First-principles data

[PET-OMat-S (machine-learned potential)] HfTiSn2C4 [#156]: minimum optical phonon frequency ω_min at the Γ point (imaginary modes negative) = 53.18 cm⁻¹
[HSE06+D3] H5NCl2 [#44], P = 4 GPa: calculated minimum direct band gap = 7.419 eV
[r²SCAN] HfTaZn [#69]: electronic DOS in a window of about ±0.2 eV centered on the Fermi energy = 0.799 states/eV per atom, polarization-averaged intraband plasma energy = 3.699 eV, orientation-averaged ρλ product = 13.44 10⁻¹⁶ Ω m²
[r²SCAN] RbPbTlBr6 [#149]: formation energy = -1.2 eV atom⁻¹